{"compound": "orthorhombic Hf0.5Zr0.5O2 between W(001) electrodes with 6.0 more O per nm²", "system": "O atom (bonded to 2 Hf at 2.02 to 2.17 Å and 1 W at 2.07 Å; 2.5 Å from the defect's centre; 1.9 Å into the orthorhombic Hf0.5Zr0.5O2 from the electrode's outer plane that the polarization points away from) at interstitial O (in the electrode's outer plane that the polarization points away from) in a stack", "method": "PBEsol ΔSCF on r2SCAN geometries", "remark": "atoms' shifts narrowly missed their lab check; one small model of the interface; the stack has a lower, rebuilt form; the shift's zero is unsure by a few tenths of an eV", "core-level O 1s binding-energy shift (relative to the mean line 3 to 5.5 Å from the metal in the orthorhombic Hf0.5Zr0.5O2 without the defect) [eV]": -0.67, "initial-state part of the O 1s shift (relative to the mean line 3 to 5.5 Å from the metal in the orthorhombic Hf0.5Zr0.5O2 without the defect) [eV]": -0.36, "final-state (screening) part of the O 1s shift (relative to the mean line 3 to 5.5 Å from the metal in the orthorhombic Hf0.5Zr0.5O2 without the defect) [eV]": -0.31}
{"compound": "the gas-phase reaction Se(NEtMe)2 → Se(NHMe)(NEtMe) + C2H4", "method": "transition-state theory on PBE0-D3(BJ)", "remark": "not checked against measurements", "log10 of the high-pressure-limit rate constant in s⁻¹ at 200 °C": -15.8, "log10 of the high-pressure-limit rate constant in s⁻¹ at 300 °C": -10.7, "log10 of the high-pressure-limit rate constant in s⁻¹ at 400 °C": -7.1}
{"compound": "Ca and Si co-doped wurtzite Al0.67Sc0.33N (8.33% and 8.33% of cation sites, respectively)", "system": "zero pressure, one Al24Sc16Si4Ca4N48 SQS", "method": "r2SCAN+rVV10", "open-circuit LA velocity along c, vL^D [km s⁻¹]": 8.47}
{"compound": "amorphous-phase InGaZnO4", "system": "In atom (neighbours O at 1.99, 2.02, 2.07 and 2.23 Å; nearest metal Zn at 2.97 Å; 2.47 Å from the defect) at an O vacancy (charge +2; the missing O was bonded to 1 In, 1 Ga and 1 Zn; nearest metals Ga at 2.1 Å, Zn at 2.1 Å, In at 2.5 Å, Ga at 3.0 Å and Zn at 3.4 Å)", "method": "r²SCAN", "remark": "not checked against measurements; a learned potential made the glass; without the cell's charged background, about 0.2 eV higher per unit of positive charge; with the core hole its sign may differ", "initial-state In 1s core-level binding energy shift relative to the In average in the defect-free film [eV]": 0.30, "In 1s BE shift (initial state only, same atom, defective minus pristine) [eV]": 0.71}
{"compound": "aqueous cleavage of the In-O bond of In(OH)2(H2O)-OZn(OH)(H2O)2 (a cluster model of an oxide of In, Ga, Zn or Sn, such as IGZO or ITO) by HF with H3O⁺", "system": "1 M pre-complexed etchant, +3 explicit H2O, new metal-ligand bond forms first", "method": "PBE0-D3(BJ)/SMD//B3LYP-D4", "remark": "this method missed its lab check; includes the metal's uptake of water; the metal may hold too few waters; forms with a further bridge, which can be much lower, were left out", "G(reactant complex) − G(separated reactants) at 25 °C [kJ mol⁻¹]": -92.8, "Gibbs free energy of the first transition state (In-F bond formation) relative to the separated reactants at 25 °C [kJ mol⁻¹]": -66.4, "ΔG of the first intermediate (bond unbroken, new non-aqua ligand on the metal) vs. separated reactants at 25 °C [kJ mol⁻¹]": -96.7, "ΔG‡ of TS2 (2 H transfers) measured from the separated reactants at 25 °C [kJ mol⁻¹]": -61.9, "ΔG of the second intermediate vs. separated reactants (bond intact, new ligand other than H2O on the metal, 25 °C) [kJ mol⁻¹]": -57.5, "relative free energy of the product complex (PC) at 25 °C, with the sum of the isolated reactants set to zero [kJ mol⁻¹]": -83.7}
{"compound": "the Σ3 (771)/(113)[1-10] asymmetric tilt grain boundary in diamond-cubic Si", "method": "HSE06", "remark": "from thin grains and few k-points, so it can be tenths of an eV off; the two grains' band edges are offset, which narrows the gap", "calculated energy gap [eV]": 0.75, "E_HOMO − E_VBM,bulk [eV]": 0.25, "E_LUL − E_CBM,bulk [eV]": -0.08}
{"compound": "perovskite (SrTiO3)_4 containing 3 substitutional Ba at Sr positions", "system": "lowest arrangement found, (001) film at +1% biaxial strain, space group Pmm2", "method": "DD-PBE0 on r2SCAN+rVV10 geometries", "remark": "not checked against measurements; for one orientation of the dopants", "calculated band-gap energy [eV]": 3.7}
{"compound": "nickel disilicide", "system": "densely packed step exposing a triangular microfacet (step B) on the (111) facet, fluorite structure, unreconstructed, full Si-Ni-Si trilayer termination, stoichiometric single-layer step on vicinal (221), terrace width 11.0 Å, most stable edge in PBEsol at midpoint chemical potentials, lowest-coordinated edge atom 6-fold Ni", "method": "RPBE on rescaled PBEsol geometries", "remark": "such dipoles came out smaller than the few measured ones", "step dipole moment per repeat unit (positive when it reduces the work function) [D]": -0.118}
{"compound": "β-Si3N4(0001) surface with 6.0 NH2 and 6.0 NH groups per nm²", "system": "surface N atom (bonded to 2 H and Si, and to Si of the adsorbate; donating an H bond to N; level with the adsorbate-free surface's top heavy atom) beside intact adsorbed SiH2, surface coverage 0.67 nm⁻²", "method": "r2SCAN ΔSCF on r2SCAN+rVV10 geometries", "remark": "its lab check passed, but had no case like this", "N 1s XPS peak position on a binding-energy scale zeroed at the adsorbate-free surface's vacuum level and calibrated with one measured line [eV]": 403.05, "N 1s core-level shift with respect to the substrate line [eV]": 2.63, "initial-state N 1s chemical shift referenced to the substrate signal [eV]": 1.99, "final-state contribution to the N 1s core-level shift relative to the substrate peak [eV]": 0.64}
{"compound": "A-lanthanum oxide", "system": "La vacancy defect, total magnetic moment 1 μB for q = 0 and 0 μB for q = -1, metastable configuration at q = -1", "method": "HSE06", "remark": "the same atoms are lower as another defect", "ΔQ (0/-1) [amu^½ Å]": 3.82, "largest atomic displacement between the 0 and -1 charge states [angstrom]": 0.27}
{"compound": "amorphous HfO2 film surface with an areal OH density of 6.7/nm²", "system": "reaction OH* + FC6H4NH2 → C6H5FN* + H2O, supercell area 1.19 nm², p_gas = 10 Pa", "method": "transition-state theory on ωB97M-V//r2SCAN+rVV10", "remark": "not checked against measurements; one patch of a glass that a learned potential made", "Ea,des of the gaseous product at 250 °C (Arrhenius) [eV]": 0.83, "log10 of the desorption rate constant of the gaseous product in s⁻¹ at 250 °C": 8.8}
{"compound": "a-InGaZnO (In:Ga:Zn = 10:1:1)", "system": "O atom (neighbours Ga at 1.88 Å (which has 4 O), In at 2.14 Å (5 O), In at 2.40 Å (6 O)), undefected host, quenched structure no. 4", "method": "r2SCAN ΔSCF", "remark": "not checked against measurements; a learned potential made the glass", "ΔEB(O 1s) with respect to the pristine-film O average [eV]": 0.15}
{"compound": "a-InGaZnO (In:Ga:Zn = 2:1:1)", "system": "Zn atom (bonded to 4 O; 3.54 Å from the defect) at interstitial H (charge -1; as a hydroxyl; nearest metals Ga at 2.3 Å, Zn at 2.5 Å, In at 2.7 Å, In at 2.8 Å and Zn at 2.8 Å)", "method": "LAK on r2SCAN geometries", "remark": "such values missed their lab check; a learned potential made the glass; it may ionize in a larger cell; metals trap two of the electrons, and in HSE06 such forms are almost never as stable as charge +1; includes a lasting rearrangement of the glass; the sign means little, as η is near 1", "C_Q(⁶⁷Zn) [MHz]": 16.6}
{"compound": "amorphous SiO2 film surface with an areal OH density of 4.1/nm²", "system": "reaction WF6 → WF5* + F* at a full inhibitor layer of acetic acid (bound by AcOH + OH* → C2H3O2* + H2O; 3.4 per nm²), supercell area 1.45 nm², p_gas = 10 Pa", "method": "transition-state theory on optB88-vdW//r2SCAN+rVV10", "remark": "not checked against measurements; one patch of a glass that a learned potential made; other bonds change too; the product can fall back, so it assumes a further step that takes 1 s; the slab has a lower form; with estimated vibrations", "log10 of the net rate per site in s⁻¹ at 250 °C, ignoring competing reactions": -11.8, "log10 of the net rate per site in s⁻¹ at 400 °C, ignoring competing reactions": -12.3, "log10 of the net rate per site in s⁻¹ at 550 °C, ignoring competing reactions": -12.7}
{"compound": "alpha-germanium", "system": "pair made of the vacancy and the O interstitial, at the measured lattice, charge -1, spin 1/2, about Cs symmetry, nucleus: O with 2 Ge at 1.84 Å, part of the defect, 2.89 Å from the atom with the most spin", "method": "DD-PBE0 on HSE06 geometries", "remark": "probably depends on the cell's size; sensitive to the k-mesh; rough, as it's sensitive to the k-mesh", "¹⁷O hyperfine coupling (Axx + Ayy + Azz)/3 [MHz]": -8.91, "oxygen-17 anisotropic hyperfine constant b, defined by A∥ = a + 2b [MHz]": -2.75}
{"compound": "Al in place of Hf at the 180° domain wall on (010) in polar orthorhombic (Pca21) Hf0.5Zr0.5O2", "system": "with the tetragonal pattern kept and the polar layers in register, cations ordered in planes that alternate along c, at -2% biaxial strain across the polar axis, charge -1, defect at (0, 0, 0) of the non-polar parent's cell, one defect per 53 Å² of wall, wall moving with oxygen staying in its cation tetrahedron", "method": "HSE06 on r2SCAN+rVV10 geometries", "remark": "not checked against measurements", "pristine-wall migration barrier for the same area of wall [eV]": 0.098}
{"compound": "near-interface Ga dangling bond with three As back-bonds at HfO2/GaAs(110)", "system": "depth 0.9 Å in GaAs, interface 2 = lower (110) GaAs face meeting HfO2", "method": "TASK", "remark": "one site in one model; shallow levels aren't counted", "preferred charge state in the p-type limit (Fermi level at the GaAs VBM) [e]": 1, "thermodynamically stable charge state at EF = E_CBM in GaAs [e]": -1}
{"compound": "the gas-phase dissociative electron attachment e⁻ + WSCl4 → WSCl3⁻ + Cl", "method": "ωB97M-V//ωB97X-D3(BJ)", "remark": "not checked against measurements", "thermochemical threshold at 0 K [eV]": 0.13}
{"compound": "GaN (wurtzite), Gd content 33.3% of cation sites", "system": "stress-free, Ga32Gd16N48 SQS supercell, one configuration, monodomain", "method": "LDA", "remark": "the same calculation in r2SCAN+rVV10 missed its lab check", "piezoelectric modulus d33 [pm/V]": 15.4, "piezoelectric modulus d31 [pm/V]": -7.2, "piezoelectric modulus d15 [pm/V]": -6.7, "d33,f of a substrate-clamped film along the c axis [pm/V]": 7.55}
{"compound": "W_5 cluster on TiN(111) with O at 100% of the next-layer N sites", "system": "without surface reaction", "method": "r2SCAN+rVV10", "remark": "this method missed its lab check; an idealized termination", "energy of the heaped or upright form less the flat-lying form [eV]": -1.16}
{"compound": "amorphous In-Zn-O with In:Zn = 1:3", "system": "O atom (bonded to 4 Zn; 2.46 Å from the defect) at interstitial H (charge -1; as H on metal; nearest metals Zn at 1.7 Å, Zn at 1.8 Å, Zn at 2.5 Å, Zn at 2.6 Å and Zn at 3.0 Å)", "method": "LAK on r2SCAN geometries", "remark": "such values missed their lab check; a learned potential made the glass; usually not the lowest form at this charge; includes a lasting rearrangement of the glass", "¹⁷O quadrupole coupling C_Q (eQV_zz/h) [MHz]": -2.04}
{"compound": "rutile TiO2", "space_group": "P42/mnm", "system": "Zn on Ti's site, charge -2, atom: Ti with 6 O at 1.88 to 2.00 Å, 2.9 Å from the defect", "method": "r²SCAN", "ground-state q_Bader(Ti) [e]": 2.34, "change in Ti Bader charge relative to the perfect crystal [e]": -0.01}
{"compound": "AlN(0001), with NH2 on three in four of the top Al atoms and NH3 on the rest, carrying the product of Ru(tmm)(CO)3 → Ru(tmm)(CO)2* + CO", "system": "reaction Ru(tmm)(CO)2* + H2 → Ru(tmm)(CO)(H2)* + CO, supercell area 1.00 nm², p_gas = 10 Pa", "method": "transition-state theory on HSE06-D3(BJ)//r2SCAN+rVV10", "remark": "not checked against measurements; the adsorbed and transition states count from slightly different forms of the surface; the polar slab has an unscreened field; the precursor's own reaction is doubtful; the reference surface relaxed to a lower form; with estimated vibrations", "log10 of the net rate per site in s⁻¹ at 150 °C, ignoring competing reactions": -20.5, "log10 of the net rate per site in s⁻¹ at 250 °C, ignoring competing reactions": -15.8, "log10 of the net rate per site in s⁻¹ at 350 °C, ignoring competing reactions": -12.6, "log10 of the net rate per site in s⁻¹ at 450 °C, ignoring competing reactions": -10.3}
{"compound": "amorphous Ta2O5", "system": "one He atom, at one cell's lowest site, centred 3.16 Å from the nearest atom of the undisturbed glass, closest contact He to O 3.16 Å", "method": "PBE0-D3(BJ) on r2SCAN+rVV10 geometries", "remark": "not checked against measurements; a learned potential made the glass", "E_sol (vs. free gas, < 0 if bound) [eV]": -0.07}